LiBaAlSb2 in P3m1; r2SCAN; magnetic moment: 0.00 μB/atom
V2CH in P-3m1, #164, (01-13) facet; r2SCAN; work function: 3.90 eV
TlInSe2 in R-3m; r²SCAN+rVV10; shear modulus: 23 GPa; Young's modulus: 59 GPa
V3NbO10 in P21, #4; r²SCAN+U; volume: 15.4 Å³/atom
Sn4TiZr3O12 in R3m, #160, (12-32) facet; r2SCAN; surface energy: 0.97 J/m2
Ra3P2O8 in R-3m, #166; r2SCAN; magnetic moment: 0.00 μB/atom
orthorhombic RuTe2, carriers: electrons; PBEsol, with the gap widened to HSE06's; electronic permittivity with the gap widened to HSE06's: 16.4; static permittivity with the gap widened to HSE06's: 24.4
HgTe6 in C2, #5, temperature: 300, carriers: electrons, doping: 19; phonons at Γ and the response to a field (r²SCAN+rVV10); static permittivity, as AMSET was given it: 43.1; polar phonon's effective energy: 11 meV